DFT results

r2SCAN meta-GGA predicts that LiNaSiO3 [Pna2_1] has a density of 2.60 g cm⁻³, an E_compound − E_competing phases of 22 meV per atom and a cohesive energy of 5.26 eV per atom.

r2SCAN+rVV10 gives In2Te3 [C2/m] a density of 5.57 g cm⁻³, an E_compound − E_competing phases of 44 meV per atom and a cohesive energy of 2.94 eV per atom. Experiment gives In2Te3 (F-43m) a cohesive energy of 2.72 eV per atom (heats of formation). Experiment gives In2Te3 (cubic, F-43m) a density of 5.75 g/cm³ (298 K).